GGA-PBEsol predicts that a neutral scandium vacancy in monoclinic ScBi3O6 [#14] (40-site supercell) has a net magnetic moment of the simulation cell (spin only) of 1 Bohr magnetons and a maximum local spin moment of 0.178 Bohr magnetons. r2SCAN+D4 gives phosphorus replacing selenium in triclinic CdAl2S3Se [#1] (on 1 of 5 sublattice sites) a net magnetic moment of the simulation cell (spin only) of 1 Bohr magnetons and a maximum local spin moment of 0.480 Bohr magnetons.